According to rev-vdW-DF2//r2SCAN+rVV10, the reaction SiCl2(g) + Cl* → SiCl3* (insertion in a surface bond) at a surface Si atom on Cl-covered Si(001)-2×1, with one P atom just under the site (2.36 nm² cell) (remark: not checked against measurements) has an activation barrier (from the start of the path) of 0.20 eV, a transition-state energy (relative to the separated reactants) of -0.06 eV, a reverse barrier of 1.12 eV and an overall barrier (largest rise from any state to a later one) of 0.25 eV.

At the PBEsol ΔSCF on r2SCAN+rVV10 geometries level, a C atom (in C8H25N4Sn; bonded to 3 H and N; one of 8 alike) of reacted Sn(NMe2)4 (turned into C8H25N4Sn (with H from the slab, on Hf and O)) on hydroxylated m-HfO2(-111) slab with 2.3 singly coordinated and 2.3 bridge-bonded OH groups per nm² of surface (at a coverage of 0.76/nm²) (remark: its lab check passed, but had no case like this; other products may be lower) shows a core-level C 1s binding energy (from the vacuum level of the adsorbate-free surface, calibrated to one measured line) of 290.49 eV.

At the HSE06 ΔSCF on r2SCAN geometries level, a Ga atom (neighbours O at 1.78, 1.84, 1.85 and 1.86 Å; nearest metal Ga at 2.80 Å; 2.35 Å from the defect) at an O vacancy (charge +2; the missing O was bonded to 3 Ga; nearest metals Ga at 2.2 Å, Ga at 2.4 Å, Ga at 2.7 Å, Ga at 3.4 Å and Ga at 3.5 Å) in amorphous form of Ga2O3 (remark: not checked against measurements; a learned potential made the glass; without the cell's charged background, about 0.2 eV higher per unit of positive charge) shows a core-level Ga 2p binding-energy shift (relative to its element's mean in the defect-free film) of 0.19 eV.

At the HISS level, interstitial H near the interface of HfO2/SiO2 on Si(110) (2.7 Å into the amorphous SiO2 from interface 3, the second interface of SiO2 with HfO2, bonded to 1 O at charge +1, bonded to 1 Hf at charge -1) (remark: one site in one model; one charge is only metastable; its depth differs with its charge; the same calculation in HSE06 missed its lab check) shows a transition level above valence band of Si (+1/0) of 2.31 eV.